{"formula": "rhombohedral PrGaO3", "sg": "#167", "xc": "DFT-r2SCAN", "volume [Å³/atom]": 11.6}